Simulation summary

Compound & Symmetry & System & Theory & Remark & Isotropic ¹⁷O hyperfine coupling a [MHz] & Axial ¹⁷O hyperfine coupling b (A∥ = a + 2b) [MHz] & Quadrupole coupling eQVzz/h of ¹⁷O [MHz] & Field-gradient asymmetry η & Net spin on the atom (in its Voronoi cell) [electrons] & Net p spin on the atom (in its PAW sphere) [electrons] \\
\hline
theta-Al2O3 & C2/m & N on O's site next to N on O's site, charge +1, spin 1/2, on the O site with 3 Al at a mean 1.79 Å and the O site with 3 Al at a mean 1.79 Å, about C2h symmetry, nucleus: O with 3 Al at 1.73 to 1.91 Å, 3.22 Å from the atom with the most spin, mean of 4 alike & HSE & this charge is never the stable one & -0.28 & -0.62 & 3.24 & 0.43 & 0.002 & 0.002 \\